{"compound": "amorphous SiO2 slab with a coverage of 4.1 OH nm⁻², holding the O-Ru(PhEt)(Et-chd·H)* complex from addition of Ru(PhEt)(Et-chd) to O-H*", "system": "reaction Ru(PhEt)(Et-chd·H)* + H2 → RuH(PhEt)(Et-chd·H)* + H* (with that H on an atom that held the fragment), 1.45 nm² cell", "method": "HSE06-D3(BJ)//r2SCAN+rVV10", "remark": "not checked against measurements; a lower path may exist; one patch of a glass that a learned potential made; other bonds change too; the precursor's own reaction is doubtful; the saddle may be that of another motion; the slab has a lower form", "activation energy from the adsorbed state [eV]": 0.71, "energy of the transition state with respect to the separated reactants [eV]": 0.62}
{"compound": "InGaZnO4 with an amorphous structure", "system": "Zn atom (with a share of the trapped electrons; neighbours O at 2.01, 2.01 and 2.22 Å; nearest metal Ga at 2.48 Å; 3.75 Å from the defect) at interstitial H (charge -1; as a hydroxyl; nearest metals Ga at 2.4 Å, Ga at 2.5 Å, Zn at 2.8 Å, Ga at 2.9 Å and Ga at 3.1 Å)", "method": "r2SCAN ΔSCF", "remark": "not checked against measurements; a learned potential made the glass; metals trap two of the electrons, and in HSE06 such forms are almost never as stable as charge +1; without the cell's charged background, about 0.2 eV higher per unit of positive charge", "Zn 2p XPS binding energy shift vs. the mean over Zn atoms in the defect-free film [eV]": 0.07}
{"compound": "F on O's site in amorphous In-Ga-Zn oxide (In:Ga:Zn = 1:3:6)", "system": "at an O site originally bonded to Ga at 1.87 Å, Zn at 1.97 Å, Zn at 2.05 Å, Zn at 2.05 Å", "method": "HSE06 (relaxed in HSE06)", "remark": "a learned potential made the glass; not checked against measurements; one site in one model; the ion has left its site, so it's more like an interstitial near a neutral vacancy; includes a lasting rearrangement of the glass", "(+1/-1) level's depth below the conduction band minimum [eV]": -0.70}
{"compound": "amorphous AlF3 model", "system": "reaction Al* + F* + Hhfac(g) → Al(hfac)* + HF(g) at a top Al atom (originally bonded to 5 F), 1.39 nm² cell", "method": "rev-vdW-DF2//r2SCAN+rVV10", "remark": "not checked against measurements; one site of one small amorphous model", "reaction energy of ligand uptake [eV]": -0.27}
{"compound": "B + Ar system (two neutral atoms in free space)", "system": "lowest electronic state found, relative to the separate atoms", "method": "scalar-relativistic ωB97M-V", "remark": "not checked against measurements", "potential energy of interaction with the atoms 0.07 Å apart [eV]": 11575.1, "potential energy of interaction with the atoms 0.1 Å apart [eV]": 6864.9, "potential energy of interaction with the atoms 0.125 Å apart [eV]": 4838.8, "potential energy of interaction with the atoms 0.15 Å apart [eV]": 3594.4, "potential energy of interaction with the atoms 0.2 Å apart [eV]": 2190.8, "potential energy of interaction with the atoms 0.25 Å apart [eV]": 1429.5}
{"compound": "4H-SiC", "system": "P(C)-O(C), 4H polytype, charge +1, on the C site with 4 Si at 1.89 Å", "method": "DFT (r2SCAN)", "remark": "such values missed their lab check; the frozen core may make Si's shifts 10 to 20% too large", "initial-state Si 2p core-level shift ΔEB with respect to the perfect crystal for the atom at 1.8 Å from the defect centre [eV]": 0.36, "average change in silicon 2p binding energy from its perfect-crystal value for 2 atoms 2.3 Å from the defect center (initial-state approximation) [eV]": 0.88, "average change in silicon 2p binding energy from its perfect-crystal value for 2 atoms 2.5 Å from the defect center (initial-state approximation) [eV]": 0.42, "initial-state Si 2p core-level shift ΔEB with respect to the perfect crystal for the atom at 3.0 Å from the defect centre [eV]": 0.42, "initial-state Si 2p core-level shift ΔEB with respect to the perfect crystal for the atom at 3.3 Å from the defect centre [eV]": 0.40, "initial-state Si 2p core-level shift ΔEB with respect to the perfect crystal for the atom at 3.6 Å from the defect centre [eV]": 0.42}
{"compound": "amorphous organosilicate dielectric (SiCOH) averaging 0.33 methyl groups per silicon atom (simulated as Si30C10O55H30)", "system": "reaction Si-CH3 + H2O → Si-OH + CH4 of one molecule with one Si-CH3 bond, at one 1.83 Å bond picked for a low transition state, with the attacked Si bonded to 3 O and 1 C, and the leaving C to 3 H and 1 Si at angles of 109°, 111° and 113° to the bond, before the molecule comes", "method": "r2SCAN+rVV10", "remark": "the glass is a bond-switching model", "net Bader charge of the silicon atom under attack [e]": 3.15, "net atomic charge of the leaving C from Bader analysis [e]": -0.81}
{"compound": "bare Al(111) surface", "system": "O atom (bonded to 3 Al of the surface) of adsorbed atomic O, coverage 0.91 per nm²", "method": "RPBE ΔSCF on r2SCAN+rVV10 geometries", "remark": "its lab check passed, but had no case like this", "O 1s core-electron binding energy (CEBE) from EF on a scale anchored to one measured line [eV]": 530.84}
{"compound": "Co_4 cluster adsorbed on Mo(110)", "system": "lowest form found, unreacted with the surface", "method": "r2SCAN+rVV10", "remark": "this method missed its lab check; the reference is hcp Co, though this method puts fcc lower", "per-atom energy with the bulk metal as zero [eV]": 0.38}
{"compound": "rutile cell of 8 TiO2 formula units with 1 Ti replaced with Al and 1 H inserted interstitially", "system": "lowest arrangement found, (110) film at -2% biaxial strain, space group P1", "method": "DFT (PBEsol)", "remark": "not checked against measurements", "ω_min of the optical phonons at Γ (25-atom cell, nonanalytic term excluded) [cm^-1]": 85, "maximum zone-center optical frequency ω_max for the 25-atom cell excluding LO-TO splitting [cm^-1]": 3140}
{"compound": "initially bare Rh(100), after adsorbing 3.5 O per nm²", "system": "removal of one surface atom as Rh(g), 1.15 nm² cell", "method": "rev-vdW-DF2//r2SCAN+rVV10", "remark": "not checked against measurements; an upper bound", "removal energy of the most easily removed site found, with surface species providing any ligands [eV]": 6.54}
{"compound": "tetragonal-phase (P4mm) BaTiO3(001) with RuO2-terminated SrRuO3(001) top and bottom contacts shorted together", "system": "17 cation planes thick, ending in BaO, at -2% biaxial strain, cubic perovskite SrRuO3 strained to fit the film, abrupt single-domain model", "method": "r2SCAN+rVV10", "remark": "this method missed its lab check; sensitive to spin; carriers spilled into the film in r2SCAN+rVV10, so barriers and fields reflect a pinned band edge, not the interface; includes any change in the interface's bonding", "electron barrier change ΔΦn upon polarization switching (away from the electrode minus toward it) [eV]": 1.31, "change in electron barrier height on polarisation reversal (away from the electrode minus towards it, rescaled to a thick film) [eV]": 1.78, "effective interfacial screening length [angstrom]": 0.175}